LDA run on GaAlP2 (P-4m2) finished: lowest optical phonon at the zone centre (negative if imaginary) = 118.5 cm⁻¹, mean electronic relative permittivity = 9.459
WC run on ScAlN2 (P-6m2), +3% shear strain between [1-100] and [0001] finished: calculated smallest direct gap = 1.861 eV
GGA-PBE run on Pb2ZrTiO6 (P4mm), +2% uniaxial strain along [100], other dimensions held finished: energy relative to the unstrained cell = 2.968 meV/atom, uniaxial stress, positive in tension = 3.636 GPa
GGA-PBE run on normal spinel MgIn₂O₄ finished: lowest optical phonon at the zone centre (negative if imaginary) = 82.20 cm⁻¹
LDA (VWN) run on PtAg2 (I4/mmm) finished: density of states within about 0.2 eV of the Fermi level = 0.438 states/eV per atom, mean Fermi velocity = 7.859 10⁵ m/s
GGA-PBE run on Li (Fm3̄m) finished: density of states within about 0.2 eV of the Fermi level = 0.496 states/eV per atom, mean Fermi velocity = 7.972 10⁵ m/s, shear modulus (Hill average) = 5.64 GPa, Young's modulus (Hill average) = 14.93 GPa, elastic constant C11 = 16.57 GPa, elastic constant C12 = 12.86 GPa [measured: Li (bcc, Im-3m): shear modulus = 4.24 GPa (298 K); Li (phase not stated): Young's modulus = 11.5 GPa (83 K, low reliability)]
r²SCAN run on GaAlSb₂ (P3m1) finished: calculated band gap = 0.6 eV
GGA-PBEsol run on Cd (P6/mmm) finished: density = 8.656 g/cm³, mean distance to the nearest neighbour = 2.921 Å, lattice constant a = 4.999 Å, mean distance from the Cd site to its first shell of neighbours = 3.146 Å [measured: Cd (hcp, P63/mmc): density = 8650 kg/m³ (293 K)]